First-principles data

HfO2 (Pca21), Y on Hf's site next to interstitial H, charge -1, spin 1/2, about C1 symmetry, nucleus: O with 4 Hf at 2.10 to 2.27 Å and 1 H at 2.29 Å, 2.29 Å from the atom with the most spin; HSE06 hybrid DFT (remark: this charge is never the stable one; the electron may be partly the host's own); p-orbital spin population in the atom's PAW sphere 0.027 electrons
beta-gallia, lithium–iron complex (Li_Ga–Fe_Ga), charge -2, spin 5/2, on the Ga site with 6 O at a mean 2.00 Å and the Ga site with 6 O at a mean 2.00 Å, about C1 symmetry, nucleus: O with 2 Ga at 1.82 to 1.92 Å and 1 Fe at 2.03 Å, 2.03 Å from the atom with the most spin; HSE06 hybrid DFT; p-orbital spin population in the atom's PAW sphere 0.075 electrons
hafnium zirconate (Pc), hafnium-site scandium, polar orthorhombic phase, Hf and Zr in alternate (001) planes, charge 0, spin 1/2, about C1 symmetry, nucleus: O with 2 Zr at 2.11 to 2.22 Å, 1 Hf at 2.12 Å and 1 Sc at 2.32 Å, 2.77 Å from the atom with the most spin; HSE06 hybrid DFT (remark: a lower, rearranged state exists); p-orbital spin population in the atom's PAW sphere 0.020 electrons
quartz (silicon dioxide) (P3₂21), tin–sulfur complex (Sn_Si–S_O), charge +1, spin 1/2, about C1 symmetry, nucleus: O with 1 Si at 1.62 Å and 1 Sn at 1.91 Å, 3.04 Å from the atom with the most spin; HSE06 hybrid DFT; p-orbital spin population in the atom's PAW sphere 0.021 electrons
w-aluminium nitride, hydrogen–lithium complex (Hᵢ–Li_Al), charge 0, spin 1/2, about Cs symmetry, nucleus: N with 3 Al at 1.89 to 1.93 Å and 1 Li at 2.10 Å, with the most spin; HSE06 hybrid DFT; p-orbital spin population in the atom's PAW sphere 0.495 electrons